Computed values

polar orthorhombic (Pca21) ZrO2 with Sn on 3.12% of the cation sites and uncompensated vacancies on 3.12% of the O sites, stress-free, one quasi-random Zr31SnO62 cell, uniform polarization reversal with oxygen crossing the cation planes, through Pbcm | LDA (remark: not checked against measurements) | switching barrier Eb 114.0 meV per formula unit | ΔE(reversed − initial), same dopant site occupancy 12.6 meV per formula unit | ½ΔP on switching, c-axis component 65.3 μC/cm²
wurtzite Al0.75Sc0.25N alloyed with Mg at 2.08% of the metal sites and O at 2.08% of the non-metal sites, stress-free, one quasi-random Al35Sc12MgN47O cell, lowest unconstrained path found for polarization reversal in 48 formula units | r²SCAN (remark: not checked against measurements) | switching barrier Eb 73.9 meV per formula unit
polar orthorhombic (Pca21) Hf0.5Zr0.5O2 with Ti on 6.25% of the cation sites, (001) film at +1% biaxial strain, one quasi-random Hf15Zr15Ti2O64 cell, uniform polarization reversal with the polar and spacer layers swapping roles | HSE06 on r2SCAN+rVV10 geometries (remark: not checked against measurements; may be too low, as this method's own top may lie elsewhere) | switching barrier Eb 16.6 meV per formula unit
Lu-doped polar orthorhombic HfO2 (Pca2₁) with Lu on 6.25% of cation sites and charge-compensating vacancies on 1.56% of O sites, stress-free, one quasi-random Hf30Lu2O63 cell, uniform polarization reversal through the tetragonal structure | r2SCAN+rVV10 (remark: not checked against measurements; the tetragonal structure is distorted) | switching barrier Eb 65.9 meV per formula unit | ΔE(reversed − initial), same dopant site occupancy 11.5 meV per formula unit | ½ΔP on switching, c-axis component 49.7 μC/cm²
Ti-alloyed polar Pca2₁ ZrO2 with Ti on 3.12% of cation sites, stress-free, one quasi-random Zr31TiO64 cell, uniform polarization reversal through the tetragonal structure | r²SCAN (remark: not checked against measurements) | switching barrier Eb 35.2 meV per formula unit | ΔE(reversed − initial), same dopant site occupancy 0.0 meV per formula unit | ½ΔP on switching, c-axis component 50.5 μC/cm²
cation-codoped polar orthorhombic HfO2 containing Gd (6.25% of cation sites) and Nb (6.25% of cation sites), stress-free, one quasi-random Hf28Gd2Nb2O64 cell, lowest unconstrained path found for polarization reversal in 32 formula units | HSE06 on r2SCAN+rVV10 geometries (remark: not checked against measurements; its saddle is one of uniform reversal) | switching barrier Eb 48.0 meV per formula unit
polar orthorhombic (Pca21) Hf0.5Zr0.5O2, (001) film at -1% biaxial strain, one quasi-random Hf16Zr16O64 cell, uniform polarization reversal with the polar and spacer layers swapping roles | r2SCAN+rVV10 (remark: not checked against measurements) | switching barrier Eb 65.2 meV per formula unit | ½ΔP on switching, c-axis component 57.2 μC/cm²
Al0.67Sc0.33N (wurtzite), B content 8.33% of cation sites, stress-free, one quasi-random Al28Sc16B4N48 cell, lowest unconstrained path found for polarization reversal in 48 formula units | LDA (remark: not checked against measurements) | switching barrier Eb 50.6 meV per formula unit
ZrO2 (polar orthorhombic, Pca2_1) co-doped with Y on 6.25% and Ge on 3.12% of cation sites, with charge-compensating vacancies on 1.56% of the O sublattice, stress-free, one quasi-random Zr29Y2GeO63 cell, lowest unconstrained path found for polarization reversal in 32 formula units | r2SCAN+rVV10 (remark: not checked against measurements) | switching barrier Eb 26.4 meV per formula unit
AlN (wurtzite), B content 4.17% of cation sites, (0001) film at +3% biaxial strain, one quasi-random Al46B2N48 cell, lowest unconstrained path found for polarization reversal in 48 formula units | HSE06 on r2SCAN+rVV10 geometries (remark: not checked against measurements) | switching barrier Eb 72.6 meV per formula unit
AlN (wurtzite), Lu content 33.3% of cation sites, (0001) film at -1% biaxial strain, one quasi-random Al32Lu16N48 cell, uniform polarization reversal through the layered hexagonal structure | r2SCAN+rVV10 (remark: not checked against measurements) | switching barrier Eb 384.9 meV per formula unit | ΔE(reversed − initial), same dopant site occupancy 2.3 meV per formula unit | ½ΔP on switching, c-axis component 115.1 μC/cm²
Ge-alloyed polar Pca2₁ ZrO2 with Ge on 6.25% of cation sites, (111) film at -1% biaxial strain, one quasi-random Zr30Ge2O64 cell, uniform polarization reversal through the tetragonal structure | HSE06 on r2SCAN+rVV10 geometries (remark: not checked against measurements; the path passes a structure below both polar states) | switching barrier Eb 11.6 meV per formula unit
GaN (wurtzite), B content 8.33% of cation sites, (0001) film at +1% biaxial strain, one quasi-random Ga44B4N48 cell, uniform polarization reversal through the layered hexagonal structure | PBEsol (remark: not checked against measurements) | switching barrier Eb 435.1 meV per formula unit | ΔE(reversed − initial), same dopant site occupancy 0.0 meV per formula unit
GaN (wurtzite), In content 33.3% of cation sites, stress-free, one quasi-random Ga32In16N48 cell, lowest unconstrained path found for polarization reversal in 48 formula units | LDA (remark: not checked against measurements) | switching barrier Eb 113.0 meV per formula unit
AlN (wurtzite), B content 8.33% of cation sites, (0001) film at -1% biaxial strain, one quasi-random Al44B4N48 cell, lowest unconstrained path found for polarization reversal in 48 formula units | PBEsol (remark: not checked against measurements) | switching barrier Eb 87.3 meV per formula unit
Ti-alloyed polar Pca2₁ ZrO2 with Ti on 6.25% of cation sites, (001) film at 0% biaxial strain, one quasi-random Zr30Ti2O64 cell, uniform polarization reversal with oxygen crossing the cation planes, through Pbcm | LDA (remark: not checked against measurements) | switching barrier Eb 119.6 meV per formula unit | ΔE(reversed − initial), same dopant site occupancy 0.2 meV per formula unit | ½ΔP on switching, c-axis component 66.7 μC/cm²
Al0.67Sc0.33N (wurtzite), B content 8.33% of cation sites, (0001) film at 0% biaxial strain, one quasi-random Al28Sc16B4N48 cell, uniform polarization reversal through the layered hexagonal structure | HSE06 on r2SCAN+rVV10 geometries (remark: not checked against measurements) | switching barrier Eb 204.4 meV per formula unit
polar orthorhombic (Pca21) Hf0.5Zr0.5O2 with Ca on 3.12% of the cation sites and compensating vacancies on 1.56% of the O sites, (001) film at +2% biaxial strain, one quasi-random Zr16Hf15CaO63 cell, uniform polarization reversal with the polar and spacer layers swapping roles | HSE06 on r2SCAN+rVV10 geometries (remark: not checked against measurements; the path passes a structure below both polar states; may be too low, as this method's own top may lie elsewhere) | switching barrier Eb 8.2 meV per formula unit
Mg-doped polar orthorhombic ZrO2 (Pca2₁) with Mg on 3.12% of cation sites and charge-compensating vacancies on 1.56% of O sites, (111) film at +3% biaxial strain, one quasi-random Zr31MgO63 cell, lowest unconstrained path found for polarization reversal in 32 formula units | r2SCAN+rVV10 (remark: not checked against measurements; the polar phase is strongly distorted) | switching barrier Eb 12.9 meV per formula unit
wurtzite Al0.67Sc0.33N with Mg on 2.08% of the cation sites and Hf on 2.08% of the cation sites, stress-free, one quasi-random Al30Sc16HfMgN48 cell, lowest unconstrained path found for polarization reversal in 48 formula units | r2SCAN+rVV10 (remark: not checked against measurements) | switching barrier Eb 61.9 meV per formula unit
cation-codoped polar orthorhombic ZrO2 containing Lu (12.5% of cation sites) and Ta (12.5% of cation sites), stress-free, one quasi-random Zr24Lu4Ta4O64 cell, uniform polarization reversal through the tetragonal structure | r2SCAN+rVV10 (remark: not checked against measurements) | switching barrier Eb 40.1 meV per formula unit | ΔE(reversed − initial), same dopant site occupancy -0.8 meV per formula unit | ½ΔP on switching, c-axis component 53.4 μC/cm²
Mg-doped polar orthorhombic Hf0.5Zr0.5O2 (Pca2₁) with Mg on 3.12% of cation sites and charge-compensating vacancies on 1.56% of O sites, (001) film at -1% biaxial strain, one quasi-random Zr16Hf15MgO63 cell, lowest unconstrained path found for polarization reversal in 32 formula units | HSE06 on r2SCAN+rVV10 geometries (remark: not checked against measurements; the path passes a structure below both polar states) | switching barrier Eb 35.4 meV per formula unit
wurtzite GaN with O on 6.25% of the anion sites and compensating vacancies on 2.08% of the cation sites, stress-free, Ga47N45O3 cell, lowest unconstrained path found for polarization reversal in 48 formula units | LDA (remark: not checked against measurements) | switching barrier Eb 112.1 meV per formula unit
Hf0.5Zr0.5O2 (polar orthorhombic, Pca2_1) co-doped with La on 6.25% and Ti on 3.12% of cation sites, with charge-compensating vacancies on 1.56% of the O sublattice, stress-free, one quasi-random Zr15Hf14La2TiO63 cell, uniform polarization reversal through the tetragonal structure | LDA (remark: not checked against measurements) | switching barrier Eb 30.9 meV per formula unit | ΔE(reversed − initial), same dopant site occupancy 8.4 meV per formula unit | ½ΔP on switching, c-axis component 49.6 μC/cm²
AlN (wurtzite), In content 8.33% of cation sites, (0001) film at -1% biaxial strain, one quasi-random Al44In4N48 cell, uniform polarization reversal through the layered hexagonal structure | HSE06 on r2SCAN+rVV10 geometries (remark: not checked against measurements) | switching barrier Eb 548.3 meV per formula unit
Ce-alloyed polar Pca2₁ Hf0.5Zr0.5O2 with Ce on 6.25% of cation sites, (001) film at -2% biaxial strain, one quasi-random Hf15Zr15Ce2O64 cell, lowest unconstrained path found for polarization reversal in 32 formula units | LDA (remark: not checked against measurements) | switching barrier Eb 35.5 meV per formula unit
AlN (wurtzite), La content 8.33% of cation sites, (0001) film at +2% biaxial strain, one quasi-random Al44La4N48 cell, uniform polarization reversal through the layered hexagonal structure | HSE06 on r2SCAN+rVV10 geometries (remark: not checked against measurements) | switching barrier Eb 318.2 meV per formula unit
AlN (wurtzite), Lu content 16.7% of cation sites, (0001) film at +2% biaxial strain, one quasi-random Al40Lu8N48 cell, uniform polarization reversal through the layered hexagonal structure | PBEsol (remark: not checked against measurements) | switching barrier Eb 212.2 meV per formula unit | ΔE(reversed − initial), same dopant site occupancy 1.6 meV per formula unit | ½ΔP on switching, c-axis component 109.4 μC/cm²
polar o-phase of HfO2 (space group Pca2_1) doped with Mo at 6.25% of cation sites and charge-balanced by vacancies on 3.12% of cation sites, stress-free, one quasi-random Hf29Mo2O64 cell, uniform polarization reversal with the polar and spacer layers swapping roles | PBEsol (remark: not checked against measurements; another path to the same state is lower) | switching barrier Eb 76.0 meV per formula unit
Hf0.5Zr0.5O2 (polar orthorhombic, Pca2_1) co-doped with La on 6.25% and Ga on 6.25% of cation sites, with charge-compensating vacancies on 3.12% of the O sublattice, stress-free, one quasi-random Hf14Zr14La2Ga2O62 cell, uniform polarization reversal with the polar and spacer layers swapping roles | r2SCAN+rVV10 (remark: not checked against measurements) | switching barrier Eb 27.5 meV per formula unit | ΔE(reversed − initial), same dopant site occupancy 6.7 meV per formula unit | ½ΔP on switching, c-axis component 43.6 μC/cm²
Ti-alloyed polar Pca2₁ HfO2 with Ti on 6.25% of cation sites, (111) film at -3% biaxial strain, one quasi-random Hf30Ti2O64 cell, uniform polarization reversal through the tetragonal structure | r2SCAN+rVV10 (remark: not checked against measurements) | switching barrier Eb 44.9 meV per formula unit | ΔE(reversed − initial), same dopant site occupancy -3.5 meV per formula unit | ½ΔP on switching, c-axis component 60.5 μC/cm² | Ps (⊥ film plane) 36.5 μC/cm²
cation-codoped polar orthorhombic HfO2 containing Lu (3.12% of cation sites) and Ta (3.12% of cation sites), stress-free, one quasi-random Hf30LuTaO64 cell, lowest unconstrained path found for polarization reversal in 32 formula units | HSE06 on r2SCAN+rVV10 geometries (remark: not checked against measurements) | switching barrier Eb 69.3 meV per formula unit